DFT results

formula, case, method, remark, bismuth 4f7/2 ionisation energy referred to the vacuum level and calibrated against one measured line [eV]
gaseous triphenylbismuth (BiPh3), "Bi atom (bonded to 3 C), isolated molecule", HSE06 ΔSCF on r2SCAN+rVV10 geometries, "its lab check passed, but lacked some of these elements; its calibration, in a metal, may not carry over", 163.21
gaseous trimethylbismuth (BiMe3), "Bi atom (bonded to 3 C), isolated molecule", r2SCAN ΔSCF on r2SCAN+rVV10 geometries, "its lab check passed, but lacked some of these elements; its calibration, in a metal, may not carry over", 163.40
gaseous bismuth trichloride (BiCl3), "Bi atom (bonded to 3 Cl), isolated molecule", HSE06 ΔSCF on r2SCAN+rVV10 geometries, "its lab check passed, but lacked some of these elements; its calibration, in a metal, may not carry over", 166.80
gaseous tris(tert-butoxo)bismuth (Bi(OtBu)3), "Bi atom (bonded to 3 O), isolated molecule", PBEsol ΔSCF on r2SCAN+rVV10 geometries, "its lab check passed, but lacked some of these elements; its calibration, in a metal, may not carry over", 164.48